{"formula": "Al2PN", "sg": "P-4m2", "case": "at 2 GPa", "xc": "DFT (PBE)", "electronic density of states at the Fermi level N(EF) [states/eV per atom]": 0.093}
{"formula": "Co4FePt3", "sg": "I4/mmm", "xc": "DFT (PBEsol)", "remark": "doubtful", "electronic density of states at the Fermi level N(EF) [states/eV per atom]": 1.141, "degree of spin polarisation around EF [%]": -71.32}
{"formula": "CoSBr", "sg": "Pmmn", "xc": "optB88-vdW", "electronic density of states at the Fermi level N(EF) [states/eV per atom]": 0.204}
{"formula": "rock-salt ZrN", "xc": "LAK", "electronic density of states at the Fermi level N(EF) [states/eV per atom]": 0.311, "Fermi velocity averaged over the Fermi surface [10⁵ m/s]": 10.87}
{"formula": "Fe3NiN", "sg": "Pm-3m", "xc": "DFT (PBEsol)", "remark": "doubtful", "electronic density of states at the Fermi level N(EF) [states/eV per atom]": 1.067}
{"formula": "rock-salt TiC", "sg": "Fm-3m", "xc": "PBEsol+SOC", "electronic density of states at the Fermi level N(EF) [states/eV per atom]": 0.148}
{"formula": "Sn4S2TeSe", "sg": "Pm", "case": "on the lattice of Ge4S2TeSe", "xc": "rVV10", "electronic density of states at the Fermi level N(EF) [states/eV per atom]": 0.044}
{"formula": "ScBSb2", "sg": "P3m1", "xc": "DFT (PBE)", "electronic density of states at the Fermi level N(EF) [states/eV per atom]": 0.831, "Fermi velocity averaged over the Fermi surface [10⁵ m/s]": 2.374}